formula  space group  system  theory  remark  result  measured
Sr2InReO6(0 1 0) surface  #14  11.5 Å film  PBEsol  -  work function φ 3.89 eV  -
YSc2S3  #164  neutral H interstitial, 24-atom cell, from the pure elements  LDA  doubtful: it includes the strain energy of another functional's geometry  energy of formation 0.07 eV  -
21R-SiC  #160  Se-on-C substitution (site 1 of 7), 3.57% Se  HSE06  -  theoretical largest energy gap near the Fermi level 0.632 eV; theoretical ε(lowest unoccupied) − ε(highest occupied) 0.632 eV  undoped SiC (21R, R3m): band gap = 2.86 eV (exciton energy gap, at 4.2 or 6 K)
PdPS  #198  neutral Pd on the S site, 24-atom cell  r²SCAN  -  DOS within ~0.4 eV of EF 0.431 states/eV per atom  -
Y4AlS3  Cmmm  -  SOGGA  -  DOS within ~0.4 eV of EF 0.382 states/eV per atom  -
Rh2CuAl8  #12  -  r²SCAN  -  a-axis length 6.953 Å; unit cell dimension b 13.53 Å; c 4.709 Å  -
CdI2-type SiS2  -  vanadium-on-Si substitution, 1 in 9  optB86b-vdW+U  -  total magnetization of the cell 1.088 μB; max. atomic spin moment ms 1.443 μB  -
Ni3AuBi8(0001) surface  #148  7.5 Å film  WC  doubtful: the cells may differ in a second way, such as a distortion that only some of them made, so their differences needn't come from the stated change  DOS within ~0.2 eV of EF 0.619 states/eV per atom  -
Ti3TaGa2C2  #156  -  r2SCAN+SOC  -  DOS within ~0.4 eV of EF 0.335 states/eV per atom  -
Zr2NbCN2(11-20) surface  #164  9.6 Å film  SOGGA  doubtful: it includes the strain energy of another functional's geometry  γ_surf 2.88 J/m²  -
Mg5Rh6Bi  -  thin film exposing the (010) face, about 13 Å thick ({110} on the underlying cubic axes), with Li for the outermost Mg  HSE06  -  theoretical band gap Eg 0.00 eV  -
CaTe3O8  C2/c  Se substituting for O (site 2 of 4), 1 in 16  sX-LDA  -  theoretical largest energy gap near the Fermi level 2.344 eV; theoretical ε(lowest unoccupied) − ε(highest occupied) 2.344 eV  -